Computed values

Task: estimate the r2SCAN+rVV10 result for a substrate-free Hf0.5Zr0.5O2 film 7 cation layers thick, cut parallel to the (001) plane of the monoclinic P21/c crystal (alternating Hf and Zr planes, bare surfaces) (remark: this method missed its lab check).
Answer: (d_1,2 − d_bulk)/d_bulk for cation planes numbered from the face with higher E_vac 1.6 %, (d_2,3 − d_bulk)/d_bulk for cation planes numbered from the face with higher E_vac 1.3 %, (d_3,4 − d_bulk)/d_bulk for cation planes numbered from the face with higher E_vac 0.9 %, (d_4,5 − d_bulk)/d_bulk for cation planes numbered from the face with higher E_vac 1.0 %, (d_5,6 − d_bulk)/d_bulk for cation planes numbered from the face with higher E_vac 1.3 % and (d_6,7 − d_bulk)/d_bulk for cation planes numbered from the face with higher E_vac 1.6 %

Task: estimate the optB88-vdW//rev-vdW-DF2 result for the reaction Rh(hfac)(CO)2(g) + 1/2 H2(g) + 2 O2(g) → Rh(s) + CF3CHO(g) + CF2O(g) + 2 CO2(g) + 2 CO(g) + HF(g) (hfac: hexafluoroacetylacetonate) (remark: this method missed its lab check, putting depositions too far uphill).
Answer: reaction energy without zero-point or thermal corrections -6.75 eV, ΔG_rxn (200 °C, each gas at 1 bar) -9.52 eV, ΔG_rxn (300 °C, each gas at 1 bar) -10.07 eV and ΔG_rxn (400 °C, each gas at 1 bar) -10.62 eV